Computed values

compound & symmetry & method & Bader partial charge averaged over Mg sites [e] & Bader partial charge averaged over Ti sites [e] & Bader partial charge averaged over Au sites [e] \\
\hline
Au$_2$TiMg & Fm$\bar{3}$m & r²SCAN & 1.62 & 1.52 & -1.57 \\